Simulation summary

HSE12 gives a (001)-oriented slab of Ba4PbAt4 (≈11-Å-thick layer with the outermost At substituted by I, indices in the ordered crystal's lattice basis) a calculated Eg^dir of 0.996 eV.
r²SCAN gives CsTlTeSe2 (010) (C2/m) (8.1 Å slab) a calculated Eg^dir of 0.406 eV.
PBEsol+D3 gives Cu2Te (Cmcm) a density of electronic states g(E) within roughly 0.4 eV on either side of the Fermi level of 0.386 states/eV per atom.
LDA predicts that the Zn_Al defect in AgAlSe2O8 (C2/m) (1 of 4 replaced) (remark: doubtful: it includes the strain energy of another functional's geometry) has an energy of substitution of 5.0 eV.
HSE06 gives V3W3Mo2 (010) (Immm) (4.4 Å slab) an E_vac − EF of 4.7 eV.
r²SCAN gives MgScPd4Sn2 (R-3m) a cell parameter a of 4.592 Å and a unit-cell edge length c of 22.51 Å.
PBEsol predicts that La2RuAlO6 (11-20) (R-3) (11.1 Å slab) has a surface energy per unit area of 1.4 J m-2.
PET-MAD-S 1.6 (machine-learned potential) predicts that TiPd2In (P63/mmc) has a C44 of 34.24 GPa, a Poisson's ratio (Hill) of 0.358, a polycrystalline longitudinal sound velocity of 4.544 km s⁻¹, a polycrystalline shear wave velocity of 2.136 km s⁻¹ and an elastic-constant Debye temperature TD of 277.1 K.